Simulation summary

A neutral Ni-site vacancy (next to 8 Ni and 4 Zn) in RuNi6Zn [P4/mmm] (32-atom cell) was studied in PBEsol, where its N(E) within ~0.4 eV of EF equals 1.389 states/eV per atom. Within AM05, MnFePd4Al8 [P2/m] is found to have a N(E) within ~0.4 eV of EF of 0.469 states/eV per atom, a spin polarization ratio near the Fermi energy of -39.75 % and a maximum site-projected spin moment of 2.627 μ_B. Pd3Se4 [R-3m] was studied in HSE06, where its N(E) within ~0.4 eV of EF equals 0.307 states/eV per atom. Within PBEsol, Ni substituting for Cu in RhPtCuAl [F-43m] (1 in 8) is found to have a N(E) within ~0.4 eV of EF of 0.535 states/eV per atom, a spin polarization ratio near the Fermi energy of -11.17 % and a maximum site-projected spin moment of 0.558 μ_B. Na replacing vanadium in Cu3Au-type VIr3 (1 in 8) was studied in HSE06, where its N(E) within ~0.4 eV of EF equals 0.388 states/eV per atom. Within HSEsol, La3Rh2In2Ga [Amm2] is found to have a N(E) within ~0.4 eV of EF of 0.579 states/eV per atom and an energy of mixing ΔE_mix (reference states: La3Rh2In3 and La3Rh2Ga3, both in space group P-62m) of -2.050 meV/atom. Pb replacing In (site 3 of 6) in In3N2P [P3m1] (1 in 18) was studied in PBEsol, where its N(E) within ~0.4 eV of EF equals 0.116 states/eV per atom. Within HSE06, Pb substituting for In in Zr3Pd2In [P4/mmm] (1 in 4) is found to have a N(E) within ~0.4 eV of EF of 0.651 states/eV per atom. A neutral Zn vacancy in RhZn2Ga [P4/mmm] (32-atom cell) was studied in HSE03, where its N(E) within ~0.4 eV of EF equals 0.324 states/eV per atom. A neutral La-site vacancy in LaPtSb [P6_3mc] (24-atom cell) was studied in optB88-vdW, where its N(E) within ~0.4 eV of EF equals 0.506 states/eV per atom. Neutral antisite Se on the Pd sublattice (12-fold site) in Pd5SnSe [P4/mmm] (28-atom cell) was studied in r2SCAN, where its N(E) within ~0.4 eV of EF equals 0.518 states/eV per atom. A neutral Ir-site vacancy in Ta2NbIr [P4_2/mmc] (32-atom cell) was studied in HSE06, where its N(E) within ~0.4 eV of EF equals 0.526 states/eV per atom. Li replacing Cu in TiPt2Cu [P4/mmm] (1 in 8) was studied in PBEsol, where its N(E) within ~0.4 eV of EF equals 0.472 states/eV per atom. Within r2SCAN+D3(BJ)+SOC, a neutral Se-on-Sn antisite (site 2 of 2) in TaTi2Sn2Se10 [P3m1] (45-atom cell) is found to have a N(E) within ~0.4 eV of EF of 0.296 states/eV per atom. Within PBEsol, Zr substituting for Y (10-fold site) in Y2NiGe6 [Pm] (1 in 8) is found to have a N(E) within ~0.4 eV of EF of 0.263 states/eV per atom. Within r2SCAN+SOC, Cu replacing Pd (next to 8 Ag and 4 Pd) in Pd4Ag5 [C2/m] (1 in 16) is found to have a N(E) within ~0.4 eV of EF of 0.352 states/eV per atom. Within r2SCAN, N replacing S (site 2 of 3) in MgHf4S8 [C2/m] (1 in 16) is found to have a N(E) within ~0.4 eV of EF of 0.304 states/eV per atom. Cr replacing vanadium in Nb2V2C3 [C2/m] (10% Cr) was studied in r2SCAN, where its N(E) within ~0.4 eV of EF equals 0.485 states/eV per atom. Within HSE06, a neutral P-site vacancy (next to 3 Hf and 6 Rh) in HfRhP [P31m] (27-atom cell) is found to have a N(E) within ~0.4 eV of EF of 0.300 states/eV per atom. Within HSE06, Hf replacing Al in CsCl-type CoAl (1 in 16) is found to have a N(E) within ~0.4 eV of EF of 0.342 states/eV per atom. Within SOGGA, PuB2C [R-3m] is found to have a N(E) within ~0.4 eV of EF of 1.253 states/eV per atom, a spin polarization ratio near the Fermi energy of 80.26 % and a maximum site-projected spin moment of 4.595 μ_B. Within r2SCAN, Zn substituting for In (site 1 of 2) in Ti12In3Sn [Pmmm] (1 in 6) is found to have a N(E) within ~0.4 eV of EF of 1.318 states/eV per atom. tetragonal CsO2 was studied in PBEsol, where its N(E) within ~0.4 eV of EF equals 1.439 states/eV per atom. Ti8Ta6Al [R-3] was studied in SG4, where its N(E) within ~0.4 eV of EF equals 1.291 states/eV per atom.